compound & symmetry & theory & remark & result \\
\hline
Ag₂In₂S₃Te & No. 5 & DFT-PBEsol & - & formation enthalpy -0.37 eV/atom \\
Co₃Ni₂Pt₃ & No. 69 & EAM (force field) & - & elastic-constant Debye temperature T_D 285.3 K \\
Cl₆Fr₂InTl & No. 225 & r2SCAN+SOC & - & mean atomic volume 34.4 A^3/atom \\
HfMgO₆Sc₂ & No. 148 & DFT-PBEsol & without LO-TO splitting & maximum zone-center phonon frequency (no LO-TO splitting) 651 cm-1 \\